Computed values

Calculations on ZnRbSb [No. 129] with r2SCAN+rVV10 yield a formation energy of -0.44 eV/atom.
Calculations on PdTl2Te2 [No. 55] with r2SCAN+rVV10 yield a bulk modulus of 34 GPa.
Calculations on Sn4Pd4Fe3Ti4 [No. 215] with DFT (r2SCAN) yield a formation energy of -0.41 eV/atom.
With DFT (r2SCAN), we obtain for NbTa2LaN6 [No. 12] a volume of 13.5 Å³/atom.
With DFT (r2SCAN), we obtain for FeLiSiO4 [No. 20] a largest altermagnetic splitting of 0.15 eV, a mean altermagnetic splitting of 0.023 eV and a lead of the best altermagnetic order over the best other of 0.3 meV per magnetic atom.
Calculations on Cu2TaSrAs3 [No. 14] with DFT (r2SCAN) yield a volume of 22.6 Å³/atom.
With r2SCAN+rVV10, we obtain for the (0001) surface of BiSiTe3 [R-3] a surface energy of 0.14 J/m2.
With DFT (r2SCAN), we obtain for the (102) face of MgBaSbF [No. 129] an ionization potential of 3.63 eV.
Calculations on YMnNi4 [F-43m] with DFT (r2SCAN) yield a bulk modulus of 147 GPa.
Calculations on Zn3BN3 [No. 174] with DFT (r2SCAN) yield a volume of 12.9 Å³/atom.
With DFT (r2SCAN), we obtain for LaCo4Ru [P-6m2] a largest atomic moment of 2.03 μB, a magnetisation of 1.04 T, a size of the spin polarisation at Fermi level of 70 % and a lead of parallel spins over the best other order of 35 meV per magnetic atom.
Calculations on YLi [No. 194] with DFT (r2SCAN) yield a volume of 26.0 Å³/atom.
With hybrid DFT (HSE06), we obtain for Mg2SiO5H2 [No. 157] a calculated band gap of 5.61 eV.
With r2SCAN+DMFT at 600 K with a fixed double counting, paramagnetic, we obtain for Al4CuFe3 [No. 139] (double counting: fixed, bands: r2scan, kelvin: 600) a paramagnet's gap by DMFT of 0.0 eV, a paramagnet's largest lasting local moment along one axis by DMFT of 0.35 μB and a largest instantaneous local moment along one axis by DMFT of 1.60 μB.
Calculations on GeAs2Se5 [No. 4] with r2SCAN+rVV10 yield a formation energy of -0.17 eV/atom.
With a test of r2SCAN+rVV10's magnetic order (no splitting calculated), we obtain for VSCl [No. 9] (remark: not an altermagnet) a mean altermagnetic splitting in HSE06 of 0.000 eV.